calcium platinum copper germanide CaPtCuGe<sub>2</sub> (I-4m2) by DFT (r2SCAN) => formation energy per atom -0.60 eV/atom